InGaZnO4 (space group P2/m), Hf on In's site next to interstitial O, Ga and Zn ordered in rows, charge +2, spin 1/2, on the In site with 6 O at a mean 2.19 Å, about Cs symmetry, nucleus: Hf with 7 O at 2.04 to 2.30 Å, part of the defect, 2.3 Å from the atom with the most spin by PBEsol on HSE06 geometries (remark: the isotropic part lacks core polarization) → ¹⁷⁷Hf Fermi contact hyperfine interaction -6.28 MHz, axial hyperfine constant b of hafnium-177 with A∥ = a + 2b -0.60 MHz
a 6-atom Cu cluster on α-cristobalite SiO2(101) with 4.9 F per nm², lowest form found, unreacted with the surface by rev-vdW-DF2 (remark: the same calculation in r2SCAN+rVV10 missed its lab check; the program warned about an electronic state) → energy to remove one atom from the cluster as an isolated adatom 2.73 eV